Q: What does r2SCAN+rVV10 give for La$_{2}$YZrO (lanthanum yttrium zirconium oxide) (P4/mmm, tetragonal)?
A: The V/N is 25 A^3/atom.

Q: What does r2SCAN give for FeCoIr$_{2}$ intermetallic (I$\bar{4}$m2, tetragonal)?
A: The unscreened free-carrier plasma energy ħω_p is 4.68 eV, the lowest bare plasma energy over all polarisations is 4.18 eV, the solar energy absorption of an opaque layer is 32 %, the daylight transmission at 10 nm thickness is 9 %, the hyperbolic spectral bandwidth Δ(ħω) is 0.00 eV and the average interband dielectric loss factor ε″ over the 800–2500 nm band is 62.